Computed values

Boltzmann equation in r²SCAN predicts that 6H-SiC (P63mc) (temperature: 300, grain: 1) has an orientation-averaged phonon thermal conductivity at 300 K from r²SCAN Boltzmann transport calculations of 369.56 W/m·K, a worst-direction phonon thermal conductivity kph at 300 K (Boltzmann transport, r2SCAN) of 267.32 W/m·K, a r2SCAN Boltzmann-transport lattice thermal conductivity anisotropy (highest/lowest direction) at 300 K of 1.57, a mean fractional phonon linewidth at T = 300 K from r²SCAN Boltzmann transport calculations of 0.13 %, a proportion of κL due to wave-like phonon tunnelling at 300 K (Boltzmann equation, r2SCAN) of 0.20 % and an orientationally averaged lattice thermal conductivity κ_lat for 1 nm grains at 300 K from the Boltzmann transport equation with r2SCAN of 2.83 W/m·K. When it is measured, the thermal conductivity is 4.9 W/(cm K) (6H, 300 K).
Boltzmann equation in r²SCAN+rVV10 predicts that NdPtI (P-3m1) (temperature: 300) has an orientation-averaged phonon thermal conductivity at 300 K from r²SCAN Boltzmann transport calculations of 1.30 W/m·K, a worst-direction phonon thermal conductivity kph at 300 K (Boltzmann transport, r2SCAN) of 0.51 W/m·K, a r2SCAN+rVV10 anisotropy ratio (max/min) of the lattice thermal conductivity at 300 K of 3.31, an average frequency-normalised phonon broadening at 300 K from r2SCAN including dispersion interactions of 2.8 % and a proportion of κL due to wave-like phonon tunnelling at 300 K (Boltzmann equation, r2SCAN) of 8.00 %.